Computed values

Compound & Space group & Case & Functional & Remark & Result \\
\hline
Sc-doped rutile TiO$_{2}$ with 2 Sc replacing Ti and 1 O vacancy per 8 formula units & - & lowest arrangement found, (001) film at 0% biaxial strain, space group Imm2 & LDA & not checked against measurements & E(strained) − E(stress-free) 0.0 meV per formula unit; mean in-plane stress σ$_{∥}$ (tension positive) 0.0 GPa \\
B2H6 adsorbed on amorphous InGaZnO4 with 6.9 OH per nm² & - & coverage 0.86 per nm², reacted: split into B2H5 (on O) and H (on Ga), 1 B-H bond opened & r²SCAN+rVV10 & not checked against measurements; one small patch, and a learned potential made the glass; the surface is metastable, as it has a lower form; other products may be lower & reactive adsorption energy from the gas (negative if exothermic) -1.45 eV \\
bare W(110) & - & benzaldehyde adsorbed, 1.13 nm² cell, gas at 10 Pa & transition-state theory on r²SCAN+rVV10 & - & log10 θ$_{eq}$ of the intact molecule at 250 °C, neglecting reactions 0.0 \\
bond-breaking step that turns adsorbed CH$_{3}$N into adsorbed CH$_{3}$ plus nitrogen adatom on Si/Ti-terminated Ti$_{5}$Si$_{3}$(0001) & - & - & harmonic transition-state theory on RPBE//rev-vdW-DF2 & the program warned about an electronic state & log10 of the forward rate coefficient in s⁻¹ at 200 °C -0.2; log10 of the forward rate coefficient in s⁻¹ at 300 °C 2.3; log10 of the forward rate coefficient in s⁻¹ at 400 °C 4.1 \\
boron-doped wurtzite AlN (16.7% of cation sites) with dopants filling consecutive basal planes in turn & - & stress-free, Al40B8N48 cell, single domain & r²SCAN+rVV10 & not checked against measurements & e33 piezoelectric coefficient 1.59 C/m2; e31 piezoelectric coefficient -0.41 C/m2; e15 piezoelectric coefficient -0.32 C/m2; e$_{31}$,f -0.86 C/m2 \\
amorphous multicomponent oxide with In, Ga and Zn cations in a mole ratio of 3:1:2 & - & Zn atom (bonded to 4 O; 3.55 Å from the defect) at interstitial H (charge +1; as a hydroxyl; nearest metals In at 2.6 Å, In at 2.7 Å, In at 2.8 Å, Ga at 2.8 Å and In at 2.9 Å) & r2SCAN & not checked against measurements; a learned potential made the glass; without the cell's charged background, about 0.2 eV higher per unit of positive charge; with the core hole its sign may differ & initial-state ΔBE(Zn 1s) vs. the Zn mean in the defect-free film 0.26 eV; Zn 1s BE shift (initial state only, same atom, defective minus pristine) 0.04 eV \\
gaseous GaMe3(PH3) & - & name: trimethyl(phosphine)gallium & ωB97M-V//ωB97X-D3(BJ) & not checked against measurements & IE_v 9.02 eV; adiabatic ionisation energy 7.99 eV \\
isolated Zr⁰–La⁰ atom pair & - & lowest electronic state found, classical scattering by the repulsive part of the potential, by centre-of-mass energy & scalar-relativistic CCSD(T) & not checked against measurements & MTCS at 100 eV 5.61 Å²; MTCS at 300 eV 3.57 Å²; MTCS at 1000 eV 1.94 Å²; MTCS at 3000 eV 1.04 Å² \\
α-alumina & R-3c & nearest-neighbor Cl$_{O}$–H$_{i}$ pair, charge 0, C1 symmetry, local vibrational mode: the highest of 3, an asymmetric Al-H-Al stretch & RPBE at r²SCAN's lattice & rough, as the stretch pulls hard on its neighbours & harmonic vibrational frequency (80-site supercell, single k-point) 2426 1/cm \\
amorphous multicomponent oxide with In, Ga and Zn cations in a mole ratio of 1:3:6 & - & O atom (bonded to 1 Ga and 3 Zn; 3.76 Å from the defect) at interstitial H (charge +1; as a hydroxyl; nearest metals Ga at 2.4 Å, In at 2.6 Å, In at 2.6 Å, Zn at 2.7 Å and Zn at 2.9 Å) & r2SCAN & not checked against measurements; a learned potential made the glass; without the cell's charged background, about 0.2 eV higher per unit of positive charge; with the core hole its sign may differ & initial-state ΔBE(O 1s) vs. the O mean in the defect-free film 0.26 eV; O 1s BE shift (initial state only, same atom, defective minus pristine) 0.06 eV \\
Si(100)-(2×1) with two H per dimer, one on each dimer atom & - & reaction SiMe3(NMe2) → SiMe3* + NMe2* (opening one of the surface's Si-Si bonds; SiMe3(NMe2) = (dimethylamino)trimethylsilane), 1.18 nm² cell & r²SCAN+rVV10 & - & length of the new Si-Si bond in the product 2.37 Å; d(N–Si) of the new bond in the product 1.73 Å \\
gaseous FeO(OH) & - & name: hydroxooxoiron & B2GP-PLYP-D3(BJ)//ωB97X-D3(BJ) & not checked against measurements; the double hybrid and the other functionals disagree; a ground state's spin is unsure; spin-contaminated; an electronic state is unsure & adiabatic ionisation energy 10.58 eV \\